Task: estimate the B2GP-PLYP-D3(BJ)//ωB97X-D3(BJ) result for the gas-phase dissociative electron attachment e⁻ + HNsBu2 → CH3CH2CH(CH3)NHC(CH3)CH2CH3⁻ + H (parent molecule: di-sec-butylamine) (remark: not checked against measurements).
Answer: 0 K thermochemical limit for the reaction 3.78 eV

Task: estimate the ωB97M-V//ωB97X-D3(BJ) result for dissociative electron attachment to gas-phase SiFCl3 yielding F⁻ and SiCl3 (remark: not checked against measurements).
Answer: 0 K thermochemical limit for the reaction 3.30 eV

Q: What does B2GP-PLYP-D3(BJ)//ωB97X-D3(BJ) give for the gas-phase dissociative ionization e⁻ + ZrF4(SMe2) → ZrF4 + Me2S⁺ + 2 e⁻ (remark: not checked against measurements)?
A: The 0 K thermochemical limit for the reaction is 9.33 eV.

Task: estimate the PBE0-D3(BJ)//ωB97X-D3(BJ) result for the gas-phase dissociative electron attachment e⁻ + MoF3(NH2) → MoF3⁻ + NH2 (remark: not checked against measurements; a ground state's spin is unsure).
Answer: 0 K thermochemical limit for the reaction 1.67 eV

Q: What does ωB97M-V//ωB97X-D3(BJ) give for the gas-phase dissociative electron attachment e⁻ + GaClI2 → GaI2⁻ + Cl (remark: not checked against measurements)?
A: The 0 K thermochemical limit for the reaction is 0.75 eV.

Task: estimate the B2GP-PLYP-D3(BJ)//ωB97X-D3(BJ) result for the gas-phase ion-pair formation e⁻ + Mg(OH)(OMe) → Mg(OH)⁺ + OCH3⁻ + e⁻ (remark: not checked against measurements).
Answer: 0 K thermochemical limit for the reaction 10.01 eV

Q: What does ωB97M-V//ωB97X-D3(BJ) give for the gas-phase dissociative ionization e⁻ + BBr3(NCMe) → BBr2(NCMe)⁺ + Br + 2 e⁻ (NCMe: acetonitrile) (remark: not checked against measurements)?
A: The 0 K thermochemical limit for the reaction is 9.21 eV.

Q: What does r²SCAN-D4//ωB97X-D3(BJ) give for the gas-phase dissociative ionization e⁻ + nPrSH → C2H5⁺ + CH2SH + 2 e⁻ (parent molecule: 1-propanethiol) (remark: not checked against measurements)?
A: The 0 K thermochemical limit for the reaction is 11.37 eV.

Task: estimate the B2GP-PLYP-D3(BJ)//ωB97X-D3(BJ) result for the gas-phase dissociative electron attachment e⁻ + Htfac → CF3C(OH)CHC(O)CH2⁻ (rearranged) + H (parent molecule: trifluoroacetylacetone (enol)) (remark: not checked against measurements).
Answer: 0 K thermochemical limit for the reaction 1.04 eV

Q: What does ωB97M-V//ωB97X-D3(BJ) give for the gas-phase dissociative electron attachment e⁻ + GeH2(NHMe2) → GeH(NHMe2)⁻ (as loosely held pieces) + H (remark: not checked against measurements)?
A: The 0 K thermochemical limit for the reaction is 2.72 eV.

Q: What does CCSD(T)//ωB97X-D3(BJ) give for the dissociative attachment process e + SbF5 → F + SbF4⁻ in the gas phase (remark: not checked against measurements)?
A: The 0 K thermochemical limit for the reaction is -0.11 eV.

Q: What does PBE0-D3(BJ)//ωB97X-D3(BJ) give for Cl⁻ formation from gaseous Ti(SiCl3)Cl3 by electron-induced ion-pair dissociation, leaving Ti(SiCl3)Cl2⁺ (remark: not checked against measurements; a ground state's spin is unsure)?
A: The 0 K thermochemical limit for the reaction is 8.10 eV.

Task: estimate the B2GP-PLYP-D3(BJ)//ωB97X-D3(BJ) result for the gas-phase ion-pair formation e⁻ + POCl3 → POCl2⁺ + Cl⁻ + e⁻ (remark: not checked against measurements).
Answer: 0 K thermochemical limit for the reaction 8.95 eV

Q: What does r²SCAN-D4//ωB97X-D3(BJ) give for the gas-phase dissociative ionization e⁻ + B(CH2SiMe3)Cl2 → BCl2 + CH2SiMe3⁺ (rearranged) + 2 e⁻ (remark: not checked against measurements)?
A: The 0 K thermochemical limit for the reaction is 10.86 eV.

Q: What does ωB97M-V//ωB97X-D3(BJ) give for the gas-phase dissociative electron attachment e⁻ + StBu → tBu⁻ + S (parent molecule: tert-butanethiyl radical) (remark: not checked against measurements)?
A: The 0 K thermochemical limit for the reaction is 3.12 eV.

Task: estimate the PBE0-D3(BJ)//ωB97X-D3(BJ) result for the gas-phase dissociative electron attachment e⁻ + FNO → NF + O⁻ (remark: not checked against measurements).
Answer: 0 K thermochemical limit for the reaction 4.24 eV

Q: What does CCSD(T)//ωB97X-D3(BJ) give for the gas-phase ion-pair formation e⁻ + AlH2(nBu) → AlH(nBu)⁺ + H⁻ + e⁻ (remark: not checked against measurements)?
A: The 0 K thermochemical limit for the reaction is 8.86 eV.

Q: What does ωB97M-V//ωB97X-D3(BJ) give for the gas-phase EI fragmentation pathway CoCl(OH) + e⁻ → Co(OH) + Cl⁺ + 2e⁻ (remark: not checked against measurements; spin-contaminated)?
A: The 0 K thermochemical limit for the reaction is 17.43 eV.

Task: estimate the B2GP-PLYP-D3(BJ)//ωB97X-D3(BJ) result for the gas-phase dissociative electron attachment e⁻ + pyridine → C5H4N⁻ (SMILES [c]1ccncc1) + H (remark: not checked against measurements).
Answer: 0 K thermochemical limit for the reaction 3.31 eV

Q: What does ωB97M-V//ωB97X-D3(BJ) give for the gas-phase DEA channel Ir(O2CH)2 + e⁻ → Ir(O2CH) + O2CH⁻ (remark: not checked against measurements; a ground state's spin is unsure)?
A: The 0 K thermochemical limit for the reaction is 1.55 eV.

Task: estimate the PBE0-D3(BJ)//ωB97X-D3(BJ) result for the gas-phase dissociative electron attachment e⁻ + GeMe3(NSi2H6) → GeMe2(NSi2H6)⁻ + CH3 (remark: not checked against measurements).
Answer: 0 K thermochemical limit for the reaction 1.51 eV

Task: estimate the PBE0-D3(BJ)//ωB97X-D3(BJ) result for Cl⁻ formation from gaseous TiCl2(OH) by electron-induced ion-pair dissociation, leaving TiCl(OH)⁺ (remark: not checked against measurements).
Answer: 0 K thermochemical limit for the reaction 8.55 eV

Task: estimate the r²SCAN-D4//ωB97X-D3(BJ) result for the gas-phase ion-pair formation e⁻ + AcOnBu → CH3CH2CH2CH2OCO⁺ + CH3⁻ + e⁻ (parent molecule: butyl acetate) (remark: not checked against measurements).
Answer: 0 K thermochemical limit for the reaction 10.72 eV

Q: What does B2GP-PLYP-D3(BJ)//ωB97X-D3(BJ) give for the gas-phase dissociative ionization e⁻ + BCl3 → BCl2 + Cl⁺ + 2 e⁻ (remark: not checked against measurements)?
A: The 0 K thermochemical limit for the reaction is 17.89 eV.

Task: estimate the r²SCAN-D4//ωB97X-D3(BJ) result for the gas-phase DEA channel CF3OH + e⁻ → CF3 + OH⁻ (parent molecule: trifluoromethanol) (remark: not checked against measurements).
Answer: 0 K thermochemical limit for the reaction 3.00 eV

Task: estimate the PBE0-D3(BJ)//ωB97X-D3(BJ) result for the gas-phase ion-pair formation e⁻ + AsH2Ph → AsH2⁻ + Ph⁺ + e⁻ (remark: not checked against measurements).
Answer: 0 K thermochemical limit for the reaction 10.13 eV

Q: What does r²SCAN-D4//ωB97X-D3(BJ) give for the gas-phase dissociative electron attachment e⁻ + Si(GeH3)(OMe)3 → Si(OMe)3 + GeH3⁻ (remark: not checked against measurements)?
A: The 0 K thermochemical limit for the reaction is 1.50 eV.

Task: estimate the PBE0-D3(BJ)//ωB97X-D3(BJ) result for the gas-phase ion-pair formation e⁻ + dmamp → CH2NMe2⁻ + Me2CO⁺ + e⁻ (parent molecule: 1-dimethylamino-2-methyl-2-propoxyl radical) (remark: not checked against measurements).
Answer: 0 K thermochemical limit for the reaction 9.71 eV

Q: What does CCSD(T)//ωB97X-D3(BJ) give for the dissociative attachment process e + LaOBr → O + LaBr⁻ in the gas phase (remark: not checked against measurements)?
A: The 0 K thermochemical limit for the reaction is 6.65 eV.

Q: What does B2GP-PLYP-D3(BJ)//ωB97X-D3(BJ) give for the gas-phase dissociative ionization e⁻ + BMeF → BF⁺ + CH3 + 2 e⁻ (remark: not checked against measurements)?
A: The 0 K thermochemical limit for the reaction is 13.05 eV.

Q: What does r²SCAN-D4//ωB97X-D3(BJ) give for the gas-phase dissociative electron attachment e⁻ + FeCl(CO)3 → Fe(CO)3⁻ + Cl (remark: not checked against measurements; a ground state's spin is unsure)?
A: The 0 K thermochemical limit for the reaction is 1.53 eV.

Task: estimate the ωB97M-V//ωB97X-D3(BJ) result for the gas-phase ion-pair process e⁻ + Co(PF3)3 → Co(PF3)2⁺ + PF3⁻ + e⁻ (remark: not checked against measurements).
Answer: 0 K thermochemical limit for the reaction 8.28 eV